the homogeneous gas-phase protolytic reaction between Ta(CH3)2Cl3 and HCl producing Ta(CH3)Cl4 and CH4 was studied in transition-state theory with Eckart tunneling on PW6B95-D3(BJ)//ωB97X-D3(BJ) (remark: the same calculation in ωB97M-V missed its lab check on rates), where its log10 k at 100 °C (high-pressure limit, k in cm³ molecule⁻¹ s⁻¹) equals -18.1, its log10 k at 200 °C (high-pressure limit, k in cm³ molecule⁻¹ s⁻¹) equals -17.1, its log10 k at 300 °C (high-pressure limit, k in cm³ molecule⁻¹ s⁻¹) equals -16.4 and its log10 k at 400 °C (high-pressure limit, k in cm³ molecule⁻¹ s⁻¹) equals -15.9.

Within transition-state theory with Eckart tunneling on r2SCAN-D4//ωB97X-D3(BJ), the gas-phase insertion pathway from SiCl(CH3)3 + SiHCl to CH3Si(CH3)2SiHCl2 (remark: the same calculation in ωB97M-V missed its lab check on rates; may be far slower at low pressure) is found to have a log10 k at 100 °C (high-pressure limit, k in cm³ molecule⁻¹ s⁻¹) of -14.5, a log10 k at 200 °C (high-pressure limit, k in cm³ molecule⁻¹ s⁻¹) of -14.5, a log10 k at 300 °C (high-pressure limit, k in cm³ molecule⁻¹ s⁻¹) of -14.5 and a log10 k at 400 °C (high-pressure limit, k in cm³ molecule⁻¹ s⁻¹) of -14.5.

Within transition-state theory with Eckart tunneling on r2SCAN-D4//ωB97X-D3(BJ), the gas-phase formation of IrH(acac)(PH2)(CO)2 from Ir(acac)(CO)2 and PH3 via oxidative addition (acac: acetylacetonate) (remark: the same calculation in ωB97M-V missed its lab check on rates; may be far slower at low pressure) is found to have a log10 k at 100 °C (high-pressure limit, k in cm³ molecule⁻¹ s⁻¹) of -24.3, a log10 k at 200 °C (high-pressure limit, k in cm³ molecule⁻¹ s⁻¹) of -22.0, a log10 k at 300 °C (high-pressure limit, k in cm³ molecule⁻¹ s⁻¹) of -20.4 and a log10 k at 400 °C (high-pressure limit, k in cm³ molecule⁻¹ s⁻¹) of -19.3.

Within transition-state theory with Eckart tunneling on ωB97M-V//ωB97X-D3(BJ), the protonolysis reaction TaBr5 + CH3CH(CH3)OH → Ta(CH3CH(CH3)O)Br4 + HBr in the gas phase (remark: this method missed its lab check on rates; overstated, as the saddle lies below the reactants) is found to have a log10 k at 100 °C (high-pressure limit, k in cm³ molecule⁻¹ s⁻¹) of -12.9, a log10 k at 200 °C (high-pressure limit, k in cm³ molecule⁻¹ s⁻¹) of -13.4, a log10 k at 300 °C (high-pressure limit, k in cm³ molecule⁻¹ s⁻¹) of -13.8 and a log10 k at 400 °C (high-pressure limit, k in cm³ molecule⁻¹ s⁻¹) of -14.0.

Within transition-state theory with Eckart tunneling on PW6B95-D3(BJ)//ωB97X-D3(BJ), the gas-phase protolysis Ru(acac)2(CO)2 + H2O2 → Ru(acac)(OOH)(CO)2 + Hacac (Hacac: acetylacetone (enol), acac: acetylacetonate) (remark: the same calculation in ωB97M-V missed its lab check on rates; part of the path wasn't followed, so the barrier may be higher) is found to have a log10 k at 100 °C (high-pressure limit, k in cm³ molecule⁻¹ s⁻¹) of -19.7, a log10 k at 200 °C (high-pressure limit, k in cm³ molecule⁻¹ s⁻¹) of -18.1, a log10 k at 300 °C (high-pressure limit, k in cm³ molecule⁻¹ s⁻¹) of -17.4 and a log10 k at 400 °C (high-pressure limit, k in cm³ molecule⁻¹ s⁻¹) of -16.9.

Within transition-state theory with Eckart tunneling on ωB97M-V//ωB97X-D3(BJ), the homogeneous gas-phase protolytic reaction between In(CH3)2F and HF producing In(CH3)F2 and CH4 (remark: this method missed its lab check on rates) is found to have a log10 k at 100 °C (high-pressure limit, k in cm³ molecule⁻¹ s⁻¹) of -17.1, a log10 k at 200 °C (high-pressure limit, k in cm³ molecule⁻¹ s⁻¹) of -16.2, a log10 k at 300 °C (high-pressure limit, k in cm³ molecule⁻¹ s⁻¹) of -15.6 and a log10 k at 400 °C (high-pressure limit, k in cm³ molecule⁻¹ s⁻¹) of -15.1.

Within transition-state theory with Eckart tunneling on CCSD(T)//ωB97X-D3(BJ), the reaction MoO2Br2 + CH3C(O)OH → MoO2(CH3C(O)O)Br + HBr in the gas phase (remark: the same calculation in ωB97M-V missed its lab check on rates; its basis overbinds saddles with such heavy atoms, so the barrier is probably too low) is found to have a log10 k at 100 °C (high-pressure limit, k in cm³ molecule⁻¹ s⁻¹) of -19.6, a log10 k at 200 °C (high-pressure limit, k in cm³ molecule⁻¹ s⁻¹) of -18.7, a log10 k at 300 °C (high-pressure limit, k in cm³ molecule⁻¹ s⁻¹) of -18.0 and a log10 k at 400 °C (high-pressure limit, k in cm³ molecule⁻¹ s⁻¹) of -17.5.

Within transition-state theory with Eckart tunneling on ωB97M-V//ωB97X-D3(BJ), the gas-phase ligand exchange PtH(CH3)(CO)2 + BH3 → PtH2(CO)2 + BH2CH3 (remark: not checked against measurements; overstated, as the saddle lies below the reactants) is found to have a log10 k at 100 °C (high-pressure limit, k in cm³ molecule⁻¹ s⁻¹) of -14.4, a log10 k at 200 °C (high-pressure limit, k in cm³ molecule⁻¹ s⁻¹) of -14.2, a log10 k at 300 °C (high-pressure limit, k in cm³ molecule⁻¹ s⁻¹) of -14.0 and a log10 k at 400 °C (high-pressure limit, k in cm³ molecule⁻¹ s⁻¹) of -13.9.